{"formula": "CoIr₂Si₆", "sg": "No. 164", "case": "As on the Si site (next to 4 Ir and 6 Si), 1 out of 24", "xc": "DFT (PBE)", "electronic DOS in a window of about ±0.4 eV centered on the Fermi energy [states/eV per atom]": 0.351}
{"formula": "TaCuS₂", "sg": "No. 186", "case": "vanadium on the Ta site, 1 out of 8", "xc": "revPBE", "electronic DOS in a window of about ±0.4 eV centered on the Fermi energy [states/eV per atom]": 0.064}
{"formula": "Sr₂TiTaO₆", "sg": "No. 123", "case": "Hf on the Ti site, 1 out of 4", "xc": "DFT (PBE)", "electronic DOS in a window of about ±0.4 eV centered on the Fermi energy [states/eV per atom]": 0.212}
{"formula": "Ag₄Al", "sg": "No. 166", "case": "In on the Ag site (next to 9 Ag and 3 Al), dopant: In, 6.25%", "xc": "r2SCAN meta-GGA", "electronic DOS in a window of about ±0.4 eV centered on the Fermi energy [states/eV per atom]": 0.280}
{"formula": "In₂SiS", "sg": "No. 160", "case": "neutral vacant S site, 28-atom supercell", "xc": "r2SCAN meta-GGA", "electronic DOS in a window of about ±0.4 eV centered on the Fermi energy [states/eV per atom]": 0.266}
{"formula": "Zr₂Ti₃N₅", "sg": "No. 139", "case": "C on the N site (next to 1 Ti and 5 Zr), dopant: C, 20%", "xc": "WC", "electronic DOS in a window of about ±0.4 eV centered on the Fermi energy [states/eV per atom]": 0.394}
{"formula": "SnSiGe2", "sg": "Pmn21", "case": "neutral Ge interstitial, 32-atom cell", "xc": "r2SCAN meta-GGA", "electronic DOS in a window of about ±0.4 eV centered on the Fermi energy [states/eV per atom]": 0.199}
{"formula": "fluorite EuF₂", "case": "Y on the Eu site, dopant: Y, 25%", "xc": "DFT (PBEsol)", "electronic DOS in a window of about ±0.4 eV centered on the Fermi energy [states/eV per atom]": 0.299, "spin polarization around the Fermi energy [%]": 69.64, "total spin moment per cell [μB]": 21.86, "maximum local spin moment [μB]": 6.729}
{"formula": "IrO2", "sg": "P42/mnm", "case": "Sn substituting for Ir, 1 in 8", "xc": "DFT (PBE)", "electronic DOS in a window of about ±0.4 eV centered on the Fermi energy [states/eV per atom]": 0.448}
{"formula": "Zr₂CS MAX phase", "sg": "No. 194", "case": "N on the C site, 1 out of 8", "xc": "r2SCAN meta-GGA", "electronic DOS in a window of about ±0.4 eV centered on the Fermi energy [states/eV per atom]": 0.269}
{"formula": "WVS₂Te₂", "sg": "No. 187", "case": "Se on the Te site, 1 out of 8", "xc": "DFT-LDA", "electronic DOS in a window of about ±0.4 eV centered on the Fermi energy [states/eV per atom]": 0.491, "spin polarization around the Fermi energy [%]": -7.31, "total spin moment per cell [μB]": 1.446, "maximum local spin moment [μB]": 0.369}
{"formula": "Al₂Cu", "sg": "No. 164", "case": "biaxial ε∥ = +2% in (0001) ∥ {111}_cubic", "xc": "DFT-LDA", "remark": "doubtful", "electronic DOS in a window of about ±0.4 eV centered on the Fermi energy [states/eV per atom]": 0.294}
{"formula": "Ta", "sg": "Im-3m", "case": "Sc substituting for Ta, 1 in 32", "xc": "DFT (PBEsol)", "electronic DOS in a window of about ±0.4 eV centered on the Fermi energy [states/eV per atom]": 1.284}
{"formula": "TiNbAl₆", "sg": "No. 12", "case": "neutral Ti on the Al site (next to 8 Al, 3 Nb and 1 Ti), 24-atom supercell", "xc": "DFT (PBE)", "electronic DOS in a window of about ±0.4 eV centered on the Fermi energy [states/eV per atom]": 0.371}
{"formula": "Ti₅Al₂C₃ MAX phase", "xc": "DFT (PBE)", "electronic DOS in a window of about ±0.4 eV centered on the Fermi energy [states/eV per atom]": 0.337}
{"formula": "CaPd₂Ge₂", "sg": "No. 139", "case": "Pb on the Ge site, 1 out of 10", "xc": "DFT (PBE)", "electronic DOS in a window of about ±0.4 eV centered on the Fermi energy [states/eV per atom]": 0.460}